Within r²SCAN+rVV10, Sc(0001) in contact with B-terminated Ta2B(001) is found to have a work of separation of 3.82 J/m², a work of adhesion (at most twice the metal's surface energy) of 3.00 J/m², a contact angle of 0 degrees and a spacing of 1.72 Å. Within r²SCAN with hybrid band edges, amorphous Si0.6Al0.4O1.8 on Si (remark: a learned potential made the glass; this method failed its lab check) is found to have an electron barrier of 2.548 eV and a hole barrier of 5.043 eV. a cubic Ag(110)/monoclinic TiS3(001) junction was studied in r²SCAN+rVV10, where its shortest distance across equals 2.57 Å and its interface dipole equals -0.76 eV. Hf3Si2 on InAlAs2(110) was studied in r²SCAN with HSE06 band edges (remark: this method failed a lab check: a barrier's change between two contacts on one III–V crystal; this method failed a lab check: a barrier's change between two nitrides or other such compounds on Si or Ge), where its electron barrier equals 0.78 eV and its hole barrier equals 0.58 eV.